Simulation summary

bare W(110) surface, surface W atom (bonded to 10 W, and to 2 C and Ru of the adsorbate; level with the adsorbate-free surface's top heavy atom; one of 2 alike) beside intact adsorbed (benzene)(1,3-cyclohexadiene)ruthenium, coverage 0.88 per nm²; r²SCAN+rVV10 (remark: partly dissociated, with a bond stretched by over 18%); shortest W–W bond: 2.69 Å; maximum bond distance r_max(W–W): 3.21 Å; shortest surface–adsorbate W–C distance: 2.32 Å; maximum bond length r_max(W–C_ads): 2.48 Å; W(surface)-Ru(adsorbate) bond distance: 2.86 Å